crystal	space group	system	functional	remark	result
Ca2RhPt3Si4	P-4m2, no. 115	-	r2SCAN	-	main component Vzz of the EFG tensor at Rh -1.82 ×10²¹ V/m²
CrNbN	P4/nmm	-	r2SCAN with spin–orbit coupling	-	magnetic anisotropy constant K 0.11 MJ/m³; magnetocrystalline energy 0.024 meV per magnetic atom
NiAu3As8	R-3, no. 148	-	r2SCAN	-	size of the Au NMR quadrupolar coupling CQ 28.5 MHz; position of the highest-frequency peak in the gold NQR spectrum 14.5 MHz
Ti3GeO8	C222, no. 21	point defect Cl_O, 8l site at (0.25, 0.46, 0.75), under the defect's most favorable growth conditions	r2SCAN with HSE06 band edges	further charges may be stable	defect formation energy of the +1 charge state for EF at the valence band edge -1.02 eV
Mn4InGeC2	P-6m2, no. 187	-	r2SCAN with spin–orbit coupling	-	magnetic anisotropy constant K -0.11 MJ/m³; magnetocrystalline energy -0.017 meV per magnetic atom
Tb3ONSe2	C2/m	S on N's site, in the growth that favours it most	r2SCAN with HSE06 band edges	further charges may be stable	defect formation energy of the +1 charge state for EF at the valence band edge -1.50 eV; defect formation energy of the 0 charge state for EF at the valence band edge 1.37 eV
GaVO4	Pnc2, no. 30	-	r2SCAN	-	polaron mass for holes 11 m0
CaIrO3	R-3c, no. 167	193Ir Mössbauer effect	r2SCAN	-	quadrupole splitting (QS) at the Ir site 1.32 mm/s; main component Vzz of the EFG tensor at Ir 8.58 ×10²¹ V/m²; asymmetry parameter of the electric field gradient at Ir 0.00